At the PBE level, HfSi2O6 (C222) (lattice parameters set to TiSi2O6 values) shows a mean electron effective mass of 0.58 m_e.